DFT results

crystal  symmetry  method  work function [eV]
(110)-oriented PaIr3 surface  No. 221  r2SCAN  4.00
(001)-oriented LaLu7Ir8 surface  No. 123  r2SCAN  1.90
(0001)-oriented CsY2Te3 surface  No. 164  PBE  1.51
(0001)-oriented MoN2 surface  No. 194  r2SCAN  6.75
(101)-oriented Mg2Pt surface  No. 140  r2SCAN  3.89
(100)-oriented Nb4CuSiSb2 surface  No. 140  r2SCAN  4.17
(110)-oriented Ba4BiAs surface  No. 129  PBE  2.00
(211)-oriented Ta2Si surface  No. 140  r²SCAN+rVV10  4.47